Computed values

We ran harmonic transition-state theory on r2SCAN+rVV10//rev-vdW-DF2 on CHCHCHCHCC* → CCHCHCHCC* + H* on Mo(111) (remark: the same calculation in rev-vdW-DF2 missed its lab check on barriers) and found that its decadic logarithm of the forward rate coefficient in s⁻¹ at 200 °C is 11.9, its decadic logarithm of the forward rate coefficient in s⁻¹ at 300 °C is 12.1, its decadic logarithm of the forward rate coefficient in s⁻¹ at 400 °C is 12.2 and its log₁₀(k_−1/s⁻¹), reverse step, per site with θ = 1 for each reacting adsorbate, T = 300 °C is 5.9. When the reaction Ru(acac)2(CO)2* + O* → Ru(acac)2(CO)* + CO2* on Ru(0001) (acac: acetylacetonate) is calculated with harmonic transition-state theory on r2SCAN+rVV10//rev-vdW-DF2 (remark: the same calculation in rev-vdW-DF2 missed its lab check on barriers; only an estimate, as no saddle converged), the common logarithm of the rate constant of the forward reaction in s⁻¹ per site, at 200 °C and unit coverages is -2.6, the common logarithm of the rate constant of the forward reaction in s⁻¹ per site, at 300 °C and unit coverages is 0.1, the common logarithm of the rate constant of the forward reaction in s⁻¹ per site, at 400 °C and unit coverages is 2.0 and the log₁₀(k_−1/s⁻¹), reverse step, per site with θ = 1 for each reacting adsorbate, T = 300 °C is -0.8. We ran harmonic transition-state theory on RPBE//rev-vdW-DF2 on Rh(C2H4)Cl2* → RhCl2* + C2H4* on Rh(111) and found that its decadic logarithm of the forward rate coefficient in s⁻¹ at 200 °C is 6.5, its decadic logarithm of the forward rate coefficient in s⁻¹ at 300 °C is 7.5, its decadic logarithm of the forward rate coefficient in s⁻¹ at 400 °C is 8.3 and its log₁₀(k_−1/s⁻¹), reverse step, per site with θ = 1 for each reacting adsorbate, T = 300 °C is 8.4. When the splitting of SiF3CH3* into CH3* and SiF3* on the tetragonal WSi2(112) surface with silicon as the outermost layer is calculated with harmonic transition-state theory on rev-vdW-DF2 (remark: this method missed its lab check on barriers), the decadic logarithm of the forward rate coefficient in s⁻¹ at 200 °C is -3.9, the decadic logarithm of the forward rate coefficient in s⁻¹ at 300 °C is -1.2, the decadic logarithm of the forward rate coefficient in s⁻¹ at 400 °C is 0.7, the log₁₀(k_−1/s⁻¹), reverse step, per site with θ = 1 for each reacting adsorbate, T = 300 °C is -8.8 and the log10 of the reactive sticking probability at 300 °C is -14.4. We ran harmonic transition-state theory on RPBE//rev-vdW-DF2 on H atom transfer from adsorbed C2H5 to the Si-terminated C54-TiSi2(111) surface, leaving CH3CH* and found that its decadic logarithm of the forward rate coefficient in s⁻¹ at 200 °C is 3.8, its decadic logarithm of the forward rate coefficient in s⁻¹ at 300 °C is 5.3, its decadic logarithm of the forward rate coefficient in s⁻¹ at 400 °C is 6.5 and its log₁₀(k_−1/s⁻¹), reverse step, per site with θ = 1 for each reacting adsorbate, T = 300 °C is 9.9.